Q: What does r²SCAN+SOC give for Ca2GeSe3 (space group No. 71)?
A: The ratio of a-axis electrical conductivity to relaxation time at 900 K without doping is 0.00023 ×10¹⁸ per Ω m s, the intrinsic b-axis conductivity per unit relaxation time (σ_b/τ) at T = 900 K is 0.0077 ×10¹⁸ per Ω m s and the intrinsic electrical conductivity in the c direction divided by the relaxation time at 900 K is 6.7e-05 ×10¹⁸ per Ω m s.

Task: estimate the r²SCAN+SOC result for SnInTe (space group No. 166) (remark: The undoped crystal's own electrons and holes change the coefficient by 10 μV/K or more up to 10¹⁸ per cm³ at 300 K, up to 10¹⁹ at 600 K and up to 10¹⁹ at 900 K, and the second set's often at heavier doping and lower temperature too. Those values, of which some even have their sign reversed, hang on the gap, and on giving electrons and holes the same relaxation time. r2SCAN usually makes a gap too narrow. HSE06 gives these bands a gap of 0.20 eV).
Answer: 300 K conductivity-to-relaxation-time ratio (undoped) 0.27 ×10¹⁸ per Ω m s, 600 K conductivity-to-relaxation-time ratio (undoped) 0.93 ×10¹⁸ per Ω m s and 900 K conductivity-to-relaxation-time ratio (undoped) 2.0 ×10¹⁸ per Ω m s